First-principles data

cubic diamond (C), neutral Li at an interstitial site, 32-atom cell, from the pure elements / DFT (PBEsol) (remark: doubtful: it includes the strain energy of another functional's geometry) / defect formation energy: 8.64 eV
Au3AgIn (P3m1), neutral In-on-Au antisite (next to 3 Ag, 6 Au and 2 In), 30-atom cell, from the pure elements / PET-OMat-S (machine-learned potential) / defect formation energy: -0.05 eV